* cubic Sc6Ga2O (space group Fm-3m, No. 225): r²SCAN 11 component of the elastic stiffness tensor in Voigt notation 124 GPa, 12 component of the elastic stiffness tensor in Voigt notation 67.3 GPa, 44 component of the elastic stiffness tensor in Voigt notation 56.9 GPa
* triclinic RbScHBP2O9 (space group P-1, No. 2): r²SCAN 45 component of the elastic stiffness tensor in Voigt notation -1.4 GPa, 46 component of the elastic stiffness tensor in Voigt notation -5.6 GPa, 56 component of the elastic stiffness tensor in Voigt notation -5.2 GPa
* LaIrGe3 (space group I4mm): r²SCAN 11 component of the elastic stiffness tensor in Voigt notation 202 GPa, 12 component of the elastic stiffness tensor in Voigt notation 59.0 GPa, 13 component of the elastic stiffness tensor in Voigt notation 75.1 GPa, 33 component of the elastic stiffness tensor in Voigt notation 183 GPa, 44 component of the elastic stiffness tensor in Voigt notation 48.9 GPa, 66 component of the elastic stiffness tensor in Voigt notation 54.6 GPa
* CuS2O6F2 (space group P-1): r²SCAN+rVV10 11 component of the elastic stiffness tensor in Voigt notation 85.6 GPa, 12 component of the elastic stiffness tensor in Voigt notation 6.9 GPa, 13 component of the elastic stiffness tensor in Voigt notation 15.5 GPa, 22 component of the elastic stiffness tensor in Voigt notation 47.4 GPa, 23 component of the elastic stiffness tensor in Voigt notation 12.9 GPa, 33 component of the elastic stiffness tensor in Voigt notation 30.6 GPa
* hexagonal LiMg(NH3)2(BH4)3 (space group P6_3/m, No. 176): r²SCAN 11 component of the elastic stiffness tensor in Voigt notation 33.4 GPa, 12 component of the elastic stiffness tensor in Voigt notation 13.4 GPa, 13 component of the elastic stiffness tensor in Voigt notation 8.6 GPa, 33 component of the elastic stiffness tensor in Voigt notation 31.7 GPa, 44 component of the elastic stiffness tensor in Voigt notation 7.2 GPa
* monoclinic Ho(SeO3)F (space group P2_1/c, No. 14): r²SCAN 44 component of the elastic stiffness tensor in Voigt notation 45.5 GPa, 55 component of the elastic stiffness tensor in Voigt notation 34.9 GPa, 66 component of the elastic stiffness tensor in Voigt notation 44.9 GPa, 15 component of the elastic stiffness tensor in Voigt notation -7.8 GPa, 25 component of the elastic stiffness tensor in Voigt notation -13.4 GPa, 35 component of the elastic stiffness tensor in Voigt notation -12.6 GPa
* triclinic Zr2Te4O11Br2 (space group P-1, No. 2): r²SCAN+rVV10 24 component of the elastic stiffness tensor in Voigt notation 8.2 GPa, 25 component of the elastic stiffness tensor in Voigt notation 8.9 GPa, 26 component of the elastic stiffness tensor in Voigt notation 0.5 GPa, 34 component of the elastic stiffness tensor in Voigt notation 9.3 GPa, 35 component of the elastic stiffness tensor in Voigt notation 1.4 GPa, 36 component of the elastic stiffness tensor in Voigt notation 0.0 GPa
* monoclinic CaN (space group C2/m, No. 12): r²SCAN 11 component of the elastic stiffness tensor in Voigt notation 94.0 GPa, 12 component of the elastic stiffness tensor in Voigt notation 18.7 GPa, 13 component of the elastic stiffness tensor in Voigt notation 36.0 GPa, 22 component of the elastic stiffness tensor in Voigt notation 127 GPa, 23 component of the elastic stiffness tensor in Voigt notation 31.0 GPa, 33 component of the elastic stiffness tensor in Voigt notation 142 GPa
* orthorhombic Nb3Mn (space group Immm, No. 71): r²SCAN 44 component of the elastic stiffness tensor in Voigt notation 55.0 GPa, 55 component of the elastic stiffness tensor in Voigt notation 29.1 GPa, 66 component of the elastic stiffness tensor in Voigt notation 45.5 GPa
* monoclinic WRh4Ir2Pt2 (space group C2/m, No. 12): r²SCAN 11 component of the elastic stiffness tensor in Voigt notation 465 GPa, 12 component of the elastic stiffness tensor in Voigt notation 224 GPa, 13 component of the elastic stiffness tensor in Voigt notation 203 GPa, 22 component of the elastic stiffness tensor in Voigt notation 470 GPa, 23 component of the elastic stiffness tensor in Voigt notation 217 GPa, 33 component of the elastic stiffness tensor in Voigt notation 464 GPa
* orthorhombic CaCuScSeS2 (space group Cmcm, No. 63): r²SCAN (remark: elastically unstable) 44 component of the elastic stiffness tensor in Voigt notation -14.4 GPa, 55 component of the elastic stiffness tensor in Voigt notation 36.6 GPa, 66 component of the elastic stiffness tensor in Voigt notation 43.4 GPa
* cubic Y3ZnN (space group Pm-3m, No. 221): r²SCAN 11 component of the elastic stiffness tensor in Voigt notation 182 GPa, 12 component of the elastic stiffness tensor in Voigt notation 39.3 GPa, 44 component of the elastic stiffness tensor in Voigt notation 62.8 GPa